According to r²SCAN+rVV10, Cu5SeS4 (P-3m1) has a V/N of 17.3 A^3/atom.
At the DFT (PBEsol) level, Hf2W3Tc2Zn (P4/mmm) (compare: mixture) shows a PBEsol equilibrium volume of 16.18 A^3/atom and an E_form at the PBEsol level of -0.181 eV/atom.
According to r²SCAN+DMFT at 600 K, paramagnetic, CuSnO3 (copper stannate) (Cc) (double counting: following, bands: r2scan, kelvin: 600) has a max. long-lived local moment m_z (DMFT, PM phase) of 0.90 Bohr magnetons and a largest instantaneous local magnetic moment along one axis from DMFT of 0.95 Bohr magnetons.
According to DFT (r2SCAN), YVCo3 (Pmmn) has a magnetic moment per atom of 0.00 Bohr magnetons per atom.